With WC, we obtain for the (0001) hexagonal close-packed Al surface (film 11.7 angstroms in thickness) an electron work function of 4.15 eV. When Al (Fm-3m) is measured, the work function is 4.25 eV (approximate value).
With GGA-PBE, we obtain for the (110) NiAu surface in P4/mmm (film 10.4 angstroms in thickness) an electron work function of 5.10 eV.
Calculations on the (001) surface of Ag in Fm-3m (6.1 Å film) with rev-vdW-DF2 yield an electron work function of 4.61 eV. When it is measured, the work function is 4.64 eV (fcc, single crystal, (001) face).
With GGA-PBE, we obtain for the (001) NbO₂ surface in C2/m (film 18.9 angstroms in thickness) an electron work function of 2.55 eV.
Calculations on a neutral Ge-site vacancy in a sheet of GeBiSbTe₄ (supercell of 28 atoms) with GGA-PBE (remark: doubtful) yield an electron work function of 5.28 eV.
With GGA-PBE, we obtain for the (010) surface of VRuO4 in P21/c (4.7 Å film) an electron work function of 5.41 eV.
With GGA-PBE, we obtain for the (11-20) RhCo surface in R-3m (film 5.2 angstroms in thickness) an electron work function of 4.51 eV.
With GGA-PBE, we obtain for the (010) PtNiGeSi surface in P2₁/m (film 7.2 angstroms in thickness) an electron work function of 4.70 eV.